DFT results

Si$_3$Te$_4$ (R$\bar{3}$m) by r²SCAN+rVV10 -> ρ 5.55 g/cc, formation energy with respect to competing phases 187 meV/atom, cohesive energy of the solid 3.40 eV/atom, DOS at the Fermi level 0.42 per eV per atom
In2GeTe (P-4m2) by DFT-PBEsol -> shear modulus μ 20 GPa, modulus of elasticity 51 GPa
cobalt monogermanide (Pnma) by DFT-r2SCAN -> ρ 8.36 g/cc, cohesive energy of the solid 4.39 eV/atom [experiment: CoGe (Ni3Sn4 type, C2/m): density = 8.24 g/cm³ (pycnometric)]
Mg$_2$ZrO$_4$ (P4$_1$22), (110) facet by DFT-r2SCAN (remark: may be polar) -> surface energy per unit area 1.93 J m⁻²